InB3O6 in Ibam, #72 was studied in HSE06, where its calculated Eg^dir equals 4.71 eV and its calculated band gap with SOC equals 4.28 eV.
Within HSE06, InZnPS in R3m, #160 is found to have a calculated Eg^dir of 1.68 eV, a D_calc of 4.37 g/cm³ and a decomposition energy (negative if stable) of 64 meV/atom.
Within HSEsol, Pb2TeBr2 in C2/m, #12 is found to have a calculated Eg^dir of 2.17 eV, a calculated band gap with SOC of 1.39 eV, a D_calc of 6.38 g/cm³ and a decomposition energy (negative if stable) of 77 meV/atom.
MoNb4Ba7O20 in P3m1, #156 was studied in HSE06, where its calculated Eg^dir equals 4.05 eV and its calculated band gap with SOC equals 4.01 eV.
Within HSE06, Hf3Pb4TeO13 in R3m, #160 is found to have a calculated Eg^dir of 3.22 eV.
Within HSE06, TaTmCa2O6 in Imm2, #44 (remark: 4f levels left out) is found to have a calculated Eg^dir of 5.04 eV.
Within HSE06, Ag2NO3Cl in Pnma, #62 is found to have a calculated Eg^dir of 3.60 eV.
Within HSE06, Cd2HgS3 in Imm2, #44 is found to have a calculated Eg^dir of 1.48 eV.
Within r2SCANh, hexagonal GaYO3 in P6_3cm, #185 is found to have a calculated Eg^dir of 4.58 eV, a D_calc of 5.62 g/cm³ and a decomposition energy (negative if stable) of 41 meV/atom.
Within HSE06, WLa6O12 in R-3, #148 is found to have a calculated Eg^dir of 4.63 eV.
Within HSE06, Ti3MnSe6 in R-3, #148 is found to have a calculated Eg^dir of 0.90 eV.
ZnNa2O2 in P2_1/c, #14 was studied in HSE06, where its calculated Eg^dir equals 3.14 eV.
AgBSe2 in C2, #5 was studied in HSE06, where its calculated Eg^dir equals 2.47 eV and its calculated band gap with SOC equals 2.43 eV.
Gd4Na5Si4O16F in I-4, #82 was studied in HSE06, where its calculated Eg^dir equals 6.55 eV.
Zn4OSe3 in P-43m, #215 was studied in HSE06, where its calculated Eg^dir equals 1.33 eV, its calculated band gap with SOC equals 1.22 eV, its D_calc equals 5.39 g/cm³ and its decomposition energy (negative if stable) equals 126 meV/atom.
Within HSEsol, Ag2S3 in Fdd2, #43 is found to have a calculated Eg^dir of 1.97 eV, a calculated band gap with SOC of 1.93 eV, a D_calc of 4.48 g/cm³ and a decomposition energy (negative if stable) of 56 meV/atom.